Calculated properties

Formula	Space group	Theory	Remark	Highest zone-center phonon [cm-1]
TiNbMo4	P-3m1	HSE06	without LO-TO splitting	314
orthorhombic HgCdSeTe	I2$_1$2$_1$2$_1$	r2SCAN	without LO-TO splitting	174
cubic GaCuY$_2$	Fm-3m	r2SCAN	without LO-TO splitting	163
tetragonal AlMgGa$_4$Ni$_6$	I4/mmm	MACE-MPA-0 (machine-learned potential)	without LO-TO splitting	328